Simulation summary

Within LDA, germanium at the silicon position (Ge_Si) (next to 6 Sc and 3 Zr) in trigonal ScZrSi [#157] (substitution level 1/18) (remark: doubtful: it includes the strain energy of another functional's geometry) is found to have a substitution energy of -0.12 eV.
Within r2SCAN, a neutral vacancy on the fluorine sublattice (V_F) (2-fold site) in tetragonal CsPb2F5 [#139] (32-atom supercell) is found to have a net spin moment of the cell of 1 μB.
Within HSE06, a (11-20) slab of hexagonal cesium trichlorovanadate(II) (film thickness 14.4 Å) (remark: not the ground state) is found to have an electron affinity of 1.84 eV.
Within HSE06, the tetragonal ZrVAg(110) surface [#129] (film thickness 8.6 Å) is found to have a calculated band gap of 0.00 eV.
Within HSE06, Se substituting for P in Cr6AlP [Pm-3] (1 in 4) is found to have a substitution energy of 2.18 eV.
Within HISS, the (001) surface of MgZnSi2O6 [C2/c] (5.0 Å film) is found to have a calculated smallest direct gap of 5.546 eV.
Within SOGGA11, cadmium at the magnesium position (Cd_Mg) (12-fold site) in tetragonal dimagnesium germanide [#129] (substitution level 1/16) is found to have a substitution energy of 0.52 eV.
Within PBEsol, the neutral molybdenum self-interstitial (Mo_i) in trigonal Ta2VMoC2 [#156] (24-atom supercell, referenced to the pure elements) is found to have a defect formation energy of 5.62 eV.
Within r2SCAN, germanium at the titanium position (Ge_Ti) in rock-salt titanium(IV) carbide [#225] (substitution level 1/16) is found to have a substitution energy of 6.24 eV.
Within PBEsol, La3NPSb [P21/m] is found to have a lattice constant a of 8.867 Å, a lattice constant b of 4.294 Å and a lattice constant c of 9.473 Å.
Antimony at the tin position (Sb_Sn) in trigonal La3Pd2NiSn3 [#157] (substitution level 1/9) was studied in HISS, where its density of states within about 0.4 eV of the Fermi level equals 0.317 states/eV per atom.
Within HSE06, the monoclinic potassium nitrite(010) surface [#14] (film thickness 14.3 Å) is found to have a calculated band gap of 4.24 eV.
Within HSE06, a neutral vacancy on the platinum sublattice (V_Pt) in tetragonal LaPt2Zn2 [#123] (30-atom supercell, referenced to the pure elements) (remark: doubtful: it includes the strain energy of another functional's geometry) is found to have a defect formation energy of 2.45 eV.
tetragonal MgCd4O5 [#139] was studied in SevenNet-0 (machine-learned potential), where its shear modulus (Hill average) equals 46.84 GPa, its Young's modulus (Hill average) equals 125.9 GPa, its elastic constant C11 equals 202.2 GPa, its elastic constant C12 equals 97.03 GPa, its elastic constant C13 equals 105.5 GPa and its elastic constant C33 equals 189.6 GPa.
the Sr2LuNbO6 double perovskite(010) surface (film thickness 8.7 Å) was studied in HISS, where its calculated band gap equals 5.17 eV.
monoclinic Cd2TaNbO7 [#8] was studied in WC, where its mean electron mass equals 0.72 m_e.